Simulation summary

| Compound | System | Method | Remark | Stable charge with the Fermi level at the VBM of bixbyite In2O3 [e] | Stable charge with the Fermi level at the CBM of bixbyite In2O3 [e] |
|---|---|---|---|---|---|
| W on In's site near the interface of amorphous Al2O3 on bixbyite In2O3(001) | 6.6 Å into the bixbyite In2O3 from interface 1 | HISS | one site in one model; shallow levels aren't counted | 3 | 2 |